amorphous SiO2 with 1.4 free OH per nm², etch step (*O)3SiF + H2O(g) → (*O)2SiF(OH) + *OH (H2O breaking the Si-O back bond), at the Si that starts bonded to F at 1.58, O at 1.62, O at 1.64 and O at 1.66 Å, whose 1.66 Å bond breaks, 1.45 nm² cell | r2SCAN+rVV10 (remark: this method missed its lab check on barriers; a higher saddle may lie on the way; one patch of a glass that a learned potential made; one site of one small amorphous model; the surface is metastable, as it has a lower form) | activation barrier (from the adsorbed state) 0.69 eV | transition-state energy (relative to the separated reactants) -0.07 eV | reverse barrier 1.68 eV
Si(100)-(2×1), with one H on each dimer atom, reaction Si-H* + Hf(MeCp)2Me2 → Si-Hf(MeCp)2Me* + CH4 (Hf(MeCp)2Me2 = dimethylbis(methylcyclopentadienyl)hafnium), 1.18 nm² cell | r2SCAN+rVV10 (remark: this method missed its lab check on barriers; crowded by its periodic images) | activation barrier (from the adsorbed state) 1.02 eV